Formula & Space group & Case & Theory & Remark & Energy of formation [eV/atom] & measured \\
\hline
ordered Mg0.5Cd0.25Zn0.25O & Pm & - & DFT (r2SCAN) & - & -2.15 & - \\
LuGa3O6 & Cm & - & DFT-PBE & - & -2.28 & - \\
Na2TaNbSe6 & R3 & - & SevenNet-0 (machine-learned potential) & - & -0.73 & - \\
NbCr4C5 & R-3m & - & PET-OMat-S (machine-learned potential) & - & 0.04 & - \\
lithium gallate & P4/mmm & - & MACE-MPA-0 (machine-learned potential) & - & -1.94 & - \\
SrGa2TiO6 & R32 & - & DFT (LDA) & doubtful: it includes the strain energy of another functional's geometry & -2.59 & - \\
Sn3PbTe4 & Pm-3m & - & PET-OMat-S (machine-learned potential) & - & -0.32 & - \\
Gd2Co3Zn9 & Cmcm & - & PBE+U & - & -0.17 & - \\
ordered Mg0.5Zn0.5F2 & Cmmm & - & DFT (LDA) & - & -3.06 & - \\
Ti3Mo3Co7 & R3m & - & DFT (r2SCAN) & - & -0.04 & - \\
ordered CdSn0.5Ge0.5S2 & - & 2D sheet & DFT-PBE & doubtful: it includes the strain energy of another functional's geometry & -0.31 & - \\
ordered In0.5Ga0.25Al0.25P & P3m1 & - & PET-MAD-S 1.6 (machine-learned potential) & - & -0.46 & - \\
GdWVO6 & P-31c & - & PBE+U & - & -2.84 & - \\
Fe5Ni2 & C2/m & - & DFT-PBE & - & 0.02 & - \\
ordered MoS1.5Se0.5 & P3m1 & - & DFT (r2SCAN) & doubtful: it includes the strain energy of another functional's geometry & -0.91 & - \\
ordered CoGe0.5Si0.5 & P21/c & - & WC & - & -0.40 & - \\
Pb2TiSnO6 & Fm-3m & - & MACE-MPA-0+D3(BJ) (machine-learned potential) & - & -2.06 & - \\
Ba3SnTi2O9 & P4/mmm & - & optB88-vdW & doubtful: it includes the strain energy of another functional's geometry & -3.12 & - \\
Cd2OS & P3m1 & - & DFT-PBEsol & - & -0.74 & - \\
Ru2Cu3Al3 & P-6m2 & - & DFT-PBE & - & -0.13 & - \\
lithium aluminide & P4/mmm & - & revPBE & - & -0.08 & LiAl (Fd-3m): formation enthalpy -0.282 eV/atom (298 K) \\
CaMg2PBi & P3m1 & - & DFT (LDA) & - & -0.75 & - \\
Hf2Si2PI & P4mm & - & DFT-PBEsol & - & -0.76 & - \\
Pb2ZrSnO6 & Pmm2 & - & SevenNet-0 (machine-learned potential) & - & -1.94 & - \\
MgZn5Te6 & R3 & - & DFT-PBEsol & - & -0.46 & - \\
Ag9InSnSb & P4mm & - & MACE-MPA-0 (machine-learned potential) & - & -0.01 & - \\
Hf3MoN4 & Cmmm & - & PW91 & doubtful: it includes the strain energy of another functional's geometry & -1.43 & - \\
PtIrSi2 & P21/m & - & SevenNet-l3i5 (machine-learned potential) & - & -0.69 & - \\
Sr4RhMnO8 & P4/mmm & - & PBE+U & - & -2.54 & - \\
LiAgTa2O6 & R3 & - & SevenNet-0+D3(BJ) (machine-learned potential) & - & -2.39 & - \\
Y2HfSiO7 & Cm & - & DFT-PBEsol & - & -3.45 & - \\
ordered Mg0.25Zn0.75S & R-3m & - & DFT-PBE & - & -0.73 & - \\